formula & case & method & remark & effective frequency of the polar phonons [1/cm] \\
\hline
Ti-doped t-Hf0.25Zr0.75O2 (P42/nmc, 6.25% Ti on cation sites) & relaxed lattice parameters and positions (zero stress), one Zr23Hf7Ti2O64 SQS, no configurational averaging & r²SCAN+rVV10 & the cell is held, and may deform if free & 193 \\